DFT results

compound, space group, case, theory, "activation energy for strontium migration by the vacancy mechanism along the most favourable path, from a machine-learned interatomic potential [eV]"
SrTa2O6 (strontium metatantalate), "I4/mmm, No. 139", "ion: Sr, by: vacancy, directions: 1", a learned potential (on structures that it relaxed and DFT didn't), 5.18